First-principles data

Task: estimate the optB88-vdW result for SnSi5 (C2/m).
Answer: volume 22.7 Å3/atom

Q: What does PBEsol give for CuPd2Mg (P4/mmm)?
A: The directionally averaged resistivity–mean free path product is 16.15 10⁻¹⁶ Ω m², the ρ0λ within the basal plane is 14.66 10⁻¹⁶ Ω m², the ρλ along the c-axis is 20.27 10⁻¹⁶ Ω m² and the VRH Poisson's ratio is 0.322.

Q: What does optB88-vdW give for AcCsSeTe (R3m)?
A: The volume is 41.9 Å3/atom.

Task: estimate the Stillinger-Weber (force field) result for Hg2CdTe2Se (Cmc21).
Answer: bulk elastic modulus 46 GPa

Task: estimate the TM result for rutile WO2 ((100) plane strained biaxially by +1%).
Answer: D(E) averaged from about 0.2 eV below to about 0.2 eV above EF 0.268 states/eV per atom, elastic strain energy 2.236 meV atom⁻¹ and half-trace of the in-plane stress tensor (compression negative) 3.402 GPa

Task: estimate the r2SCAN result for AuTa2 (Fmmm).
Answer: min. optical phonon freq. at Γ (imag. as negative) 67.34 cm⁻¹

Task: estimate the HSE06 result for BeCdSe2 (Pmn21).
Answer: computed Eg 2.39 eV

Task: estimate the PBEsol result for Mo2SiGe3 (Cm) (remark: without LO-TO splitting).
Answer: maximum zone-center phonon frequency (no LO-TO splitting) 348 cm⁻¹

Q: What does OFR2 give for NiIrSrP2 (I-4m2)?
A: The D(E) averaged from about 0.2 eV below to about 0.2 eV above EF is 0.787 states/eV per atom.

Task: estimate the PBEsol result for Rb2Ca2PAs (P4mm).
Answer: bulk elastic modulus 24 GPa

Q: What does HSE06 give for RuNi (P4/mmm) (remark: without LO-TO splitting)?
A: The maximum zone-center phonon frequency (no LO-TO splitting) is 235 cm⁻¹.

Task: estimate the r2SCAN result for In3GaAsSb3 (R3m) (remark: without LO-TO splitting).
Answer: maximum zone-center phonon frequency (no LO-TO splitting) 213 cm⁻¹